DFT results

According to GGA-PBEsol, AuCuIn4 (I422) has a calculated band gap of 0.00 eV. At the GGA-PBE level, InGaBiI (P6_3mc) shows a calculated band gap of 0.00 eV. According to r²SCAN, Zr2N (P42/mnm) (+3.6% uniaxial strain along [001]) has a calculated band gap of 0.00 eV. At the PBE+rVV10L level, a 2D slab of SnGeS2TeSe (uniaxial strain of +3% in the sheet plane, transverse to the shortest primitive vector) shows a calculated band gap of 0.00 eV. At the HSE03 level, BaTiO2S (P4/mmm) (under an applied pressure of 10 GPa) shows a calculated band gap of 1.26 eV. As measured, unstrained AlN (wurtzite, P63mc) has a band gap of 6.28 eV (300 K). According to GW (G₀W₀@LDA), wurtzite aluminum nitride (P6_3mc) (biaxially strained by +2% in the (0001) plane, cell otherwise fixed) has a calculated band gap of 5.16 eV. At the GLLB-SC level, Zn3SSe2 (P3m1) (uniaxially strained by +0.5% along [1-100]) shows a calculated band gap of 2.51 eV. When ZnS (phase not stated) is measured, the band gap is 3.54 eV (bulk). According to GGA-PBEsol, zinc sulphide (ZnS) (P6_3mc) has a calculated band gap of 2.09 eV. At the HSE level, HfPtSe4 (P2/m) shows a calculated band gap of 0.56 eV. According to HSE06@PBE, ordered AlP0.5As0.5 (R3m) (biaxially strained by +0.75% in the (11-20) plane) has a calculated band gap of 1.99 eV. According to TASK, ε-cobalt monosilicide (uniaxially strained by +1% along [001]) has a calculated band gap of 0.00 eV. According to GGA-PBEsol, a 2D slab of HfSSe has a calculated band gap of 0.57 eV.